Simulation summary

With HSE, we obtain for BaCeGe2 in Cmcm (remark: doubtful: it includes the strain energy of another functional's geometry) an E_f of -0.90 eV/atom.

Calculations on CaS2C2O6H6 in R-3 with rev-vdW-DF2 yield an E_f of -1.13 eV/atom.

Calculations on Ni3In2 in P-3m1 with RPA@r²SCAN yield an E_f of -0.01 eV/atom.

Calculations on Co7Au in Fm-3m with DFT-LDA yield an E_f of 0.16 eV/atom.

Calculations on SnSb2Se2Te2 in I-4m2 with WC (remark: doubtful: it includes the strain energy of another functional's geometry) yield an E_f of -0.11 eV/atom.

With AM05, we obtain for SrHfP2O8 in P-3 (remark: doubtful: it includes the strain energy of another functional's geometry) an E_f of -2.84 eV/atom.

Calculations on GaBiS2 in C2/c with GGA-PBEsol yield an E_f of -0.47 eV/atom.

With MS-B86bl, we obtain for ZnSnAs2 in Cm (remark: doubtful: it includes the strain energy of another functional's geometry) an E_f of -0.13 eV/atom. In the lab, ZnSnAs2 (I-42d) shows a formation enthalpy of -58.6 kJ/mol.

With HSE, we obtain for SnMg5Se4Te2 in P3m1 an E_f of -1.06 eV/atom.

With DFT-LDA, we obtain for BaLaTi2O6 in P4/mmm (remark: doubtful: it includes the strain energy of another functional's geometry) an E_f of -3.61 eV/atom.

With r²SCAN, we obtain for MgBe3SeTe3 in Amm2 an E_f of -0.57 eV/atom.

With rSCAN, we obtain for TiS2 in C2/m (remark: doubtful: it includes the strain energy of another functional's geometry) an E_f of -1.35 eV/atom. When TiS2 (A (low-temperature solid), P-3m1) is measured, the formation enthalpy is -407.1 kJ/mol (298 K).

With r²SCAN, we obtain for Sc5Ga3N8 in Cmm2 an E_f of -1.41 eV/atom.

With DFT-LDA, we obtain for ScPb in Pnma (remark: doubtful: it includes the strain energy of another functional's geometry) an E_f of -0.42 eV/atom.

With RPA@r²SCAN, we obtain for V3Co2Pt in P4/mmm an E_f of -0.24 eV/atom.

Calculations on Sr2AgBi in P4/mmm (started as P4/mmm (form 2)) with AM05 (remark: doubtful: it includes the strain energy of another functional's geometry) yield an E_f of -0.55 eV/atom.